Calculated properties

rigid-ion Morse (force field) predicts that rutile titanium dioxide ((100) plane strained biaxially by +3%, remaining dimensions unchanged) has a strain-induced change in total energy of 29.80 meV/atom and a mean in-plane stress σ∥ (positive = tensile) of 14.21 GPa.
DFT (PBEsol) predicts that hexagonal magnesium sulfide (MgS) [P63mc] has an electron effective mass of 0.25 m_e.
DFT (PBEsol) predicts that monoclinic MoW2Si6 [C2/m] (+0.75% [100] uniaxial strain) has a lattice constant a of 8.514 angstrom, a cell length b of 3.194 angstrom, a lattice parameter c of 9.608 angstrom, a density of 8.694 g/cm³, a mean nearest-neighbour distance of 2.601 angstrom and a shortest center-to-vertex distance in the Si coordination polyhedron of 2.599 angstrom.
DFT (PBEsol) predicts that tetragonal Mn3Cd2MgTe6 [P4/mmm] has a cell volume per atom of 24.7 Å³/atom.
DFT (LDA) gives orthorhombic PtK2SeS [Pmmm] (biaxial ε∥ = -1.6%, (001) plane) a maximum first-shell bond length around platinum of 2.431 angstrom and a (001) out-of-plane strain of 1.031 %.
PET-MAD-S 1.6 (machine-learned potential) predicts that TlI [Fm-3m] has a shear modulus (VRH average) of 5.02 GPa, a Hill-averaged Young's modulus of 13.59 GPa, an elastic stiffness constant C11 of 38.38 GPa, an elastic stiffness constant C12 of 3.88 GPa and an elastic stiffness constant C44 of 1.44 GPa.
r²SCAN+rVV10 predicts that rhombohedral Ga2B3N4Sb [R3m] (remark: doubtful) has a D(E) averaged from about 0.2 eV below to about 0.2 eV above EF of 0.073 states/eV per atom.
PET-OMat-S (machine-learned potential) predicts that monoclinic NiCo2RuSi8 [Cm] (+1% [001] uniaxial strain) has a cell volume per atom of 13.4 Å³/atom.